Calculated properties

* rhombohedral Ba3Sb2O8 (R-3m), +2.4% biaxial strain in the (0001) plane: PET-OMat-S (machine-learned potential) volume 18.9 Å³/atom
* trigonal HfMo4Se10 (P-3m1): r2SCAN calculated band gap 0.00 eV
* NaRb2N (C2): PBEsol (remark: doubtful) mean distance from the Rb site to its first shell of neighbours 3.107 Å
* rhombohedral In2Ga2N3Sb (R3m), at 16 GPa: HSE06 volume 15.2 Å³/atom